Calculated properties

When N substituting for O in Hf3ZrO (Pm-3m) (12.5% N) is calculated with DFT (r2SCAN), the lattice constant a is 4.508 Å, the mean distance from the doped site to its 6 nearest neighbours is 2.231 Å and the change in volume per atom is 0.103 %.
We ran DFT (PBEsol) on ZnScY$_2$ (P4mm, no. 99) and found that its density of states within about 0.4 eV of the Fermi level is 1.250 states/eV per atom.
We ran LDA (VWN) on a (110) surface slab of Cu$_2$RhHf$_3$ (roughly 9 Å in thickness, a {110} face of the cubic parent, outermost copper substituted with gold) and found that its calculated band gap is 0.00 eV.
When cobalt substituting for palladium (Co$_{\mathrm{Pd}}$) in Sn$_3$Pd$_2$Y$_3$ (P31m, no. 157) (site fraction 1/6) is calculated with DFT (r2SCAN), the density of states within about 0.4 eV of the Fermi level is 0.476 states/eV per atom.
When WCrB (Immm) is calculated with hybrid DFT (HSE06), the density of states within about 0.4 eV of the Fermi level is 0.384 states/eV per atom.
We ran DFT (PBEsol) on a SnZrSr$_2$O$_6$(010) slab (P2$_1$/c, no. 14) (5.8 Å slab) and found that its ionization potential is 5.08 eV.
We ran r2SCAN+D3(BJ) on a sheet of NdBr3 (Cmcm) (1 layer) and found that its ionization potential is 7.12 eV.
When a HfMg$_2$O$_4$(100) slab (C2/m, no. 12) (15.8 Å slab) is calculated with DFT (LDA), the electron affinity is 2.74 eV.